Simulation summary

SiH₄ adsorbed on the bare (111) facet of Rh, coverage 1.01 per nm², reacted: split into SiH (on Rh) and 3 × H (on Rh), 3 Si-H bonds opened | r²SCAN+rVV10 | nonlocal correlation contribution to the adsorption energy (dispersion): -0.34 eV
Hf(NMe2)4 adsorbed on hydroxylated rutile SnO2(110), with 4.7 terminal OH and 4.7 bridging OH per nm², coverage 0.78 per nm², intact | r²SCAN+rVV10 (remark: the gap nearly closes, so it's sensitive to the cell and method; at best metastable, as a reacted form is lower in r2SCAN+rVV10) | nonlocal correlation contribution to the adsorption energy (dispersion): -0.76 eV
adsorbed CO on hydroxylated bixbyite-type In₂O₃(111), 3.4 bridging OH/nm², coverage 0.56 per nm², intact | r²SCAN+rVV10 (remark: at best metastable, as a reacted form is lower in r2SCAN+rVV10; a bond of the surface opens) | nonlocal correlation contribution to the adsorption energy (dispersion): -0.20 eV | ΔZPE of adsorption: 0.11 eV | highest adsorbate harmonic frequency: 1538 cm-1
HBr/(2×1)-O/Mo(110) with half a monolayer of threefold-site O, coverage 0.89 per nm², reacted: split into Br (on Mo) and H (on Mo), 1 Br-H bond opened | r²SCAN+rVV10 | nonlocal correlation contribution to the adsorption energy (dispersion): -0.29 eV
ZnEt2 adsorbed on bare Pt(111), coverage 0.94 per nm², reacted: split into ZnC2H5 (on Pt) and C2H5 (on Pt), 1 Zn-C bond opened | r²SCAN+rVV10 | nonlocal correlation contribution to the adsorption energy (dispersion): -0.60 eV
SnCl₄ adsorbed on the bare (111) facet of Cu, coverage 1.14 per nm², reacted: split into SnCl2 (on Cu) and 2 × Cl (on Cu), 2 Sn-Cl bonds opened | r²SCAN+rVV10 | nonlocal correlation contribution to the adsorption energy (dispersion): -0.82 eV
F2 adsorbed on Si(100)-(2×1), with one NH2 and one H on each dimer, and every NH2 on the same side of the row, coverage 0.85 per nm², reacted: split into 2 × F (on Si), 1 F-F bond opened | r²SCAN+rVV10 | nonlocal correlation contribution to the adsorption energy (dispersion): -0.12 eV
XeF2 adsorbed on Ru(0001), with a quarter layer of O in hcp hollows (2×2), coverage 0.99 per nm², reacted: split into Xe (on Ru) and 2 × F (on Ru), 2 Xe-F bonds opened | r²SCAN+rVV10 | nonlocal correlation contribution to the adsorption energy (dispersion): -0.40 eV
O₃ on bare wurtzite-structured ZnO(101̄0), coverage 0.75 per nm², intact | r²SCAN+rVV10 (remark: the gap nearly closes, so it's sensitive to the cell and method) | nonlocal correlation contribution to the adsorption energy (dispersion): -0.17 eV | ΔZPE of adsorption: 0.03 eV | highest adsorbate harmonic frequency: 999 cm-1
ClF₃ adsorbed on the bare (110) facet of W, coverage 0.88 per nm², reacted: split into Cl (on W) and 3 × F (on W), 3 Cl-F bonds opened | r²SCAN+rVV10 | nonlocal correlation contribution to the adsorption energy (dispersion): -0.41 eV
trimethyl(pyrrolidino)silane adsorbed on bare monoclinic WO3(001), coverage 0.92 per nm², intact | r²SCAN+rVV10 (remark: the gap nearly closes, so it's sensitive to the cell and method; at best metastable, as a reacted form is lower in r2SCAN+rVV10) | nonlocal correlation contribution to the adsorption energy (dispersion): -0.54 eV
H2S adsorbed on bare AlN(10-10), coverage 1.08 per nm², reacted: split into SH (on Al) and H (on N), 1 S-H bond opened | r²SCAN+rVV10 | nonlocal correlation contribution to the adsorption energy (dispersion): -0.15 eV